Simulation summary

VCr₃Al₂C₂ in P3m1; r2SCAN; mean Bader basin volume (V): 10.2 Å³; mean Bader basin volume (Cr): 11.1 Å³; mean Bader basin volume (Al): 14.4 Å³; mean Bader basin volume (C): 9.7 Å³
C13H16AgClN2 in P-1; r²SCAN+rVV10; distance to the next valence band: 0.32 eV
CaCoRhSi₂ in I4̄m2; r2SCAN; absorption of a small sphere in water (400 to 700 nm): 18 μm²/μm³; absorption of a small sphere in water (700 to 1350 nm): 6.7 μm²/μm³
wurtzite-derived BeSiN₂; r²SCAN shifted to the HSE06 gap; onset of direct absorption at 1 per μm: 7.46 eV; calculated onset above band gap: 0.96 eV; onset of direct absorption at 10 per μm: 7.84 eV; direct absorption at 589 nm: 0.00 per μm; efficiency of an ideal solar cell 0.5 μm thick by direct absorption: 0.0 %
BiSc₃N₂ in P6₃/mmc; r2SCAN; interband ε2 (3 eV): 5.4; interband ε2 (5 eV): 11
Au12Zn5Al2 in C2/m; r2SCAN; mean Bader charge (Au): -0.60 e; mean Bader charge (Zn): 0.65 e; mean Bader charge (Al): 2.01 e
C₁₃H₁₂O₄ in P2₁; r²SCAN+rVV10; elastic constant (C46): -2.2 GPa
SrLa₂Co in R3̄m; r2SCAN; absorption of a small sphere in water (400 to 700 nm): 21 μm²/μm³; absorption of a small sphere in water (700 to 1350 nm): 6.2 μm²/μm³
Rh₂Pt in Pnma; r2SCAN; volume: 14.2 Å³ per atom
BaRhBi₃ in I4mm; r²SCAN+rVV10; nearest neighbours (Rh–Bi): 2.67 Å; nearest neighbours (Ba–Rh): 3.59 Å
Mg₃Ga₁₃ in Amm2; r2SCAN; unscreened plasma energy of free electrons: 6.99 eV; least unscreened plasma energy over polarisations: 6.83 eV; lowest plasmon: 13.62 eV; plasmonic quality −ε1/ε2 at 633 nm: 2.2; sunlight absorbed by an opaque piece: 10 %; daylight through a 10 nm film: 9 %
MgC₂O₄ in P2₁/c; r2SCAN; electron mass (at 5° from c): 1.4 m_e; electron mass (along b): 2.9 m_e; electron mass (at 5° from the normal to the bc plane): 15 m_e